Calculated properties

Formula	System	Theory	Remark	Equilibrium θ under NO (10 Pa, 200 °C) [per nm²]	Equilibrium θ under NO (10 Pa, 300 °C) [per nm²]	Equilibrium θ under NO (10 Pa, 400 °C) [per nm²]
NO adlayer on the Si-terminated ZrSi2(021) surface (c < a < b)	slab cell with a surface area of 0.92 nm²	harmonic free energies on RPBE//rev-vdW-DF2	not checked against measurements; rough, and ignores reactions; a lower bound, as no denser layer was counted	7.6	2.2	2.2